Q: What does WC give for Cu2RhNiAl4 (Pmm2)?
A: The near-Fermi-level density of states (DOS, window half-width ≈ 0.4 eV) is 0.316 states/eV per atom.

Task: estimate the DFT (PBEsol) result for Co₃Ni (Imm2).
Answer: total magnetic moment per atom 1.4 μ_B/atom

Task: estimate the PBE+D3(BJ) result for a sheet of PtSSe (two layers, turned 180°, Se over Se).
Answer: lattice constant a 3.628 Å, average distance from each atom to its closest neighbor 2.443 Å, thickness excluding van der Waals radii 7.759 Å and interlayer separation d (center to center) 5.197 Å

Task: estimate the DFT (PBEsol) result for Au₂KNa (P4/mmm).
Answer: E_f -0.1 eV/atom

Q: What does DFT (PBEsol) give for AsPt₆Sb (I4mm) (1 + 1 superlattice) (remark: doubtful: it includes the strain energy of another functional's geometry)?
A: The E_f is -0.1 eV/atom.

Q: What does DFT (PBE) give for AlAsGaInP₂ (Pmm2) (1 + 1 superlattice)?
A: The D_calc is 4.104 g/cm³, the average distance from each atom to its closest neighbor is 2.433 Å, the lattice constant a is 4.051 Å, the unit cell dimension b is 12.15 Å, the c lattice constant is 5.728 Å and the avg. distance from In to its 4 NNs is 2.576 Å.

Q: What does HSE06@PBE give for GaSbSe₃ (Cc)?
A: The computed band gap is 1.7 eV.

Task: estimate the r2SCAN+rVV10 result for a nanosheet of tungsten diselenide.
Answer: computed minimum vertical band gap 1.742 eV